Computed values

(001)-oriented Co2GeSi surface in P2_1, d_slab = 9.1 Å; SevenNet-l3i5 (machine-learned potential); surface energy per unit area: 1.58 J m-2
(110)-oriented monoclinic Ni3Se4 surface, d_slab = 6.9 Å; PBEsol (remark: doubtful: it includes the strain energy of another functional's geometry); surface energy per unit area: 0.75 J m-2
(11-20)-oriented intermetallic IrPd surface in R-3m, d_slab = 9.5 Å; PBEsol; surface energy per unit area: 2.62 J m-2
(110)-oriented intermetallic AuCu2Al surface in Pmmm, d_slab = 6.6 Å; MACE-MPA-0 (machine-learned potential); surface energy per unit area: 0.84 J m-2
Rh3Si2 in P-3m1, (0001) surface, 10.1 Å film; optB88-vdW (remark: doubtful: it includes the strain energy of another functional's geometry); surface energy per unit area: 1.89 J m-2
(010)-oriented GeSiO4 surface in Pc, d_slab = 14.3 Å; PBE; surface energy per unit area: 1.37 J m-2
(100)-oriented beta-Ga2O3 surface, d_slab = 6.1 Å; PW91 (remark: doubtful: it includes the strain energy of another functional's geometry); surface energy per unit area: 0.52 J m-2
(100)-oriented rutile GeO2 surface in P4_2/mnm, d_slab = 13.3 Å; PBE+D3(BJ) (remark: doubtful: it includes the strain energy of another functional's geometry); surface energy per unit area: 1.18 J m-2
magnesium gallium nitride MgGaN in P4/nmm, (100) face, d_slab = 7.9 Å; PBEsol; surface energy per unit area: 1.49 J m-2
Li in Fm-3m, (001) surface, 10.8 Å film; WC (remark: doubtful: it includes the strain energy of another functional's geometry); surface energy per unit area: 0.50 J m-2
hafnium zirconium oxide HfZrO4 in I4_1/a, (110) face, d_slab = 3.6 Å; PBEsol; surface energy per unit area: 0.99 J m-2
TaWSi4 in C2/m, (100) surface, 4.0 Å film; MACE-MPA-0 (machine-learned potential); surface energy per unit area: 2.01 J m-2
α-Al2O3 in R-3c, (0001) surface, 8.7 Å film; MACE-MPA-0+D3(BJ) (machine-learned potential); surface energy per unit area: 2.04 J m-2; vs experimental value: Al2O3 (R-3c): mean surface energy = 1 J/m² (from equilibrium with liquid nickel, sessile drop)
titanium silicide TiSi2 in Immm, (010) face, d_slab = 15.4 Å; RPBE (remark: doubtful: it includes the strain energy of another functional's geometry); surface energy per unit area: 1.65 J m-2
(0001)-oriented hexagonal La2O3 surface, d_slab = 6.0 Å; PBEsol; surface energy per unit area: 0.77 J m-2
(100)-oriented intermetallic HfTi3 surface in Imm2, d_slab = 9.0 Å; revPBE (remark: doubtful: it includes the strain energy of another functional's geometry); surface energy per unit area: 1.84 J m-2